DFT results

Crystal, Space group, System, Method, Remark, Result
SiO2 on (11-20)-oriented SiC (4H polytype), -, C atom (bonded to 4 Si at 1.82 to 1.88 Å; 1.8 Å from the defect's centre; 2.3 Å into the 4H-SiC from the interface) at a Si dangling bond (backed by three C) (charge 0; spin moment 1 μB; 0.8 Å into the 4H-SiC from the interface) in a stack, r2SCAN ΔSCF on HSE06 geometries, atoms' shifts narrowly missed their lab check; one small model of the interface; the mean of any spin-split line, C 1s core-level shift relative to the mean binding energy inside defect-free 4H-SiC -0.15 eV
C40-NbSi2(0001)/Cl (6.7 nm⁻²)/C40-NbSi2(0001) structure, -, "bottom-to-top order, close-packed directions parallel", r2SCAN + Landauer transport, this method missed its lab check on sharp joins of pure metals; an idealized interface; it has moments that may be an artifact, specific resistance (resistance × area) 9.46 fΩ m²; electron reflection coefficient R (mean) 76.6 %; Landauer–Büttiker conductance per unit area 0.08094 ×10¹⁵ S/m²
the reaction BF* → B* + F* on Ru(0001), -, -, harmonic transition-state theory on rev-vdW-DF2, this method missed its lab check on barriers, "log10 kf(200 °C) in s⁻¹ -8.3; log10 kf(300 °C) in s⁻¹ -4.7; log10 kf(400 °C) in s⁻¹ -2.1; log10 of the reverse rate coefficient in s⁻¹ per surface site at 300 °C, for unit coverages of the reacting species 7.0"
P at the Σ5 (310)[001] symmetric tilt grain boundary in bcc Mo, -, "interstitial, 3.19 solute atoms per nm²", r2SCAN meta-GGA, the solute changed the boundary's structure, shortest P–Mo interatomic distance 2.42 Å; phosphorus solute charge by Bader partitioning -1.31 e; solute-induced expansion normal to the boundary (relative to the clean boundary) 0.31 Å
amorphous Si3N4 surface with 4.3 NH2 nm⁻² and 4.3 NH nm⁻², -, "reaction [C5H7O2]* + HfCp2Cl2 → Cl* + [C5H7O2]Hf(C5H5)2Cl (HfCp2Cl2 = dichlorobis(cyclopentadienyl)hafnium) at a full inhibitor layer of acetylacetone (enol) (bound by Hacac + NH2* → C5H7O2* + NH3; 3.4 per nm²), less one molecule per cell,, A = 1.16 nm² per cell", ωB97M-V//r2SCAN+rVV10, not checked against measurements; its edge-sharing tetrahedra may be unusually reactive; one patch of a glass that a learned potential made; the slab has a lower form, energy of the separated products relative to the separated reactants 1.17 eV
"Sn–N bond-breaking step in wet etching of surface-oxidized tin nitride by aqueous H2O2 (Sn(OH)3-NHSn(OH)3 cluster, no O–O scission)", -, "plus 3 explicit H2O, etchant conc. 1 M, route beginning with attachment of the incoming group to the metal", PBE0-D3(BJ)/SMD//B3LYP-D4, "this method missed its lab check; includes the metal's uptake of water; the metal may hold too few waters; forms with a further bridge, which can be much lower, were left out", "free energy of the pre-reaction complex with respect to the isolated reactants at 25 °C -86.7 kJ/mol; Gibbs energy of the first transition state relative to the separated reactants (Sn-O forms, Sn-O breaks and H transfer, 25 °C) 18.0 kJ/mol; G(intermediate) − G(separated reactants) at 25 °C (bond intact, new non-aqua ligand on the metal) -76.1 kJ/mol; relative free energy of TS2 at 25 °C (Sn-N cleavage, separated reactants taken as zero) -20.4 kJ/mol; Gibbs free energy of the product complex relative to the separated reactants at 25 °C -78.3 kJ/mol"
N/Ti-terminated TiN(100) with adsorbed TiH(NH2)Cl, -, -, rev-vdW-DF2, -, net atoms-in-molecules (AIM) charge of the adsorbate -0.25 e; change in work function due to adsorption of one adsorbate per 1.07 nm² 0.17 eV; highest harmonic wavenumber of the adsorbate 3432 cm^-1
an O vacancy with added Cl near the interface of amorphous SiO2 on amorphous InGaZnO4, -, 1.2 Å into the amorphous InGaZnO4 from interface 2, r2SCAN meta-GGA, one site in one model; one charge is only metastable; the glass itself may hold the carrier; the same calculation in HSE06 missed its lab check, "trap energy ET − EV for the +1/0 transition, with respect to the a-InGaZnO4 valence band 2.32 eV; trap energy ET − EV for the +1/-1 transition, with respect to the a-InGaZnO4 valence band 2.30 eV; trap energy ET − EV for the 0/-1 transition, with respect to the a-InGaZnO4 valence band 2.29 eV"
NiCuSb2, P-3m1, -, GGA-PBEsol, not checked against measurements, "resistivity–mean free path product for transport along a, constant-λ approximation 9.80 ×10⁻¹⁶ Ω m²; product of bulk resistivity and electron mean free path for current along c, with constant mean free path 14.5 ×10⁻¹⁶ Ω m²; directionally averaged resistivity–mean free path product, constant-λ approximation 11.0 ×10⁻¹⁶ Ω m²"
unsupported 8-cation-layer (110) slab cleaved from ferroelectric o-HfO2 (Pca21), -, "top and bottom surfaces each with 1 NH replacing oxygen per 36 Å² cell, polar direction c", PBEsol on r2SCAN+rVV10 geometries, not checked against measurements; sensitive to the arrangement of H, magnitude of the vacuum-level step across the film 0.01 eV
V_O near the Al2O3/Ge(001) interface, -, "3.4 Å into the amorphous Al2O3 from interface 2, the lower (001) face of Ge against Al2O3, at a site bonded to 3 Al, Fermi level at the VBM of Ge, against O2 molecules", r2SCAN meta-GGA, one site in one model; includes a wider rearrangement of the stack; not converged with the cell's size; not checked against measurements, "formation energy, charge state +1 5.99 eV"
"InGaZnO4 (amorphous, quench rate = 3 K/ps)", -, "Ga atom (bonded to 5 O; 3.70 Å from the defect) at an O vacancy holding one H (charge +1; as H on metal; the missing O was bonded to 2 Ga and 1 Zn; nearest metals Ga at 1.8 Å, Ga at 2.0 Å, Zn at 2.7 Å, Zn at 2.9 Å and Zn at 3.2 Å)", LAK on r2SCAN geometries, such values missed their lab check; a learned potential made the glass, ⁷¹Ga quadrupolar coupling constant C_Q 18.0 MHz
gas-phase ion-pair formation e⁻ + Ga(NEt2) → Ga⁻ + NEt2⁺ (rearranged) + e⁻, -, -, CCSD(T)//ωB97X-D3(BJ), not checked against measurements; an atom's spin-orbit lowering may be too small, thermodynamic threshold energy at 0 K 8.03 eV
Cu_Mo substitutional defect at the coincidence-site interface of tetragonal-phase MoSi2(110) and Ti-terminated TiN(111), -, "solute coverage 1 atom per 0.71 nm², 4:9 coincidence cell, 0.1° rotation, TiN strained 0.9% and 0.6%", r2SCAN meta-GGA, "not checked against measurements; an idealized interface, with no sites tried inside the TiN; the conductor would break within itself first", "E_seg,FS (substitutional site in bulk MoSi2, solute on the MoSi2 fracture surface, negative if favourable) -3.07 eV"
a-InGaZnO (In:Ga:Zn = 1:2:1), -, "O vacancy holding one H (charge 0; as H on metal; the missing O was bonded to 2 In, 1 Ga and 1 Zn; nearest metals In at 1.7 Å, Zn at 1.9 Å, Ga at 2.5 Å, In at 2.7 Å and Zn at 3.9 Å)", HSE06 on r2SCAN geometries, not checked against measurements; a learned potential made the glass; this form is never the stable one in HSE06, "RMS field spread σB of the whole In, Ga and H EPR hyperfine pattern about its center of gravity 333.9 mT; root-mean-square width of the entire electron spin resonance spectrum arising from indium, gallium and hydrogen hyperfine interactions (neglecting the nucleus that broadens it most) 23.2 mT; spin-density participation ratio normalised to a cell of about 170 atoms 0.048"
a-InGaZnO (In:Ga:Zn = 3:1:1), -, "O atom (bonded to 2 In and 2 Zn; 3.33 Å from the defect) at interstitial H (charge -1; as a hydroxyl; nearest metals In at 2.7 Å, In at 2.8 Å, In at 2.9 Å, In at 3.0 Å and Zn at 3.1 Å)", LAK on r2SCAN geometries, "such values missed their lab check; a learned potential made the glass; metals trap two of the electrons, and in HSE06 such forms are almost never as stable as charge +1; includes a lasting rearrangement of the glass", nuclear quadrupole coupling constant C_Q of ¹⁷O 2.14 MHz